Computed values

tetragonal LaAlTe$_3$ (100) (I-4m2), 6.6 Å thick layer
functional: PET-MAD-S 1.6 (machine-learned potential)
surface energy per unit area: 0.62 J m⁻²

zircon-type hafnium orthosilicate (110), 4.7 Å thick layer
functional: DFT (LDA)
remark: doubtful: it includes the strain energy of another functional's geometry
surface energy per unit area: 1.74 J m⁻²

α-aluminum (111), 14.0 Å thick layer
functional: DFT (r2SCAN)
surface energy per unit area: 0.94 J m⁻²
observed: Al (Fm-3m): mean surface energy 0.98 J/m²

monoclinic BaPbSn$_2$S$_4$ (010) (C2/m), 8.4 Å thick layer
functional: PET-OMat-S (machine-learned potential)
surface energy per unit area: 0.19 J m⁻²

AlBNSb (P3m1), (11-20) surface, 6.8 Å film
functional: PET-OMat-S (machine-learned potential)
surface energy per unit area: 0.20 J m⁻²

rhombohedral MnNiTe$_2$ (11-20) (R-3m), 5.7 Å thick layer
functional: DFT-PBEsol
surface energy per unit area: 0.66 J m⁻²

orthorhombic Na$_2$Se$_3$ (sodium triselenide) (Cmc2$_1$), (110) slab, 11.6 Å thick layer
functional: DFT-PBEsol
surface energy per unit area: 0.22 J m⁻²

hexagonal BaCu (10-10) (P6$_3$/mmc), 11.6 Å thick layer
functional: PBE+D3(BJ)
remark: doubtful: it includes the strain energy of another functional's geometry
surface energy per unit area: 0.73 J m⁻²

orthorhombic ordered PbS$_{0.2}$Se$_{0.8}$ (100) (Immm), 8.7 Å thick layer
functional: SevenNet-l3i5 (machine-learned potential)
surface energy per unit area: 0.22 J m⁻²

monoclinic yttrium niobate (010), 5.5 Å thick layer
functional: DFT-PBE
surface energy per unit area: 0.99 J m⁻²

trigonal AlVC$_2$ (11-20) (P3m1), 6.8 Å thick layer
functional: MACE-MPA-0 (machine-learned potential)
surface energy per unit area: 2.00 J m⁻²

hexagonal MoRu (11-20) (P-6m2), 8.2 Å thick layer
functional: DFT-PBE
remark: doubtful: it includes the strain energy of another functional's geometry
surface energy per unit area: 2.56 J m⁻²

WC-type molybdenum phosphide (11-20), 8.0 Å thick layer
functional: rev-vdW-DF2
remark: doubtful: it includes the strain energy of another functional's geometry
surface energy per unit area: 2.76 J m⁻²

orthorhombic AgCuS (silver copper sulfide) (Pnma), (010) slab, 7.9 Å thick layer
functional: DFT (r2SCAN)
surface energy per unit area: 0.31 J m⁻²

rhombohedral Tl$_6$TeO$_6$ (0001) (R-3), 3.7 Å thick layer
functional: DFT (r2SCAN)
remark: doubtful: it includes the strain energy of another functional's geometry
surface energy per unit area: 0.12 J m⁻²

rhombohedral ordered Cd$_{0.8}$Hg$_{0.2}$Te (11-20) (R3m), 4.6 Å thick layer
functional: DFT-PBEsol
surface energy per unit area: 0.21 J m⁻²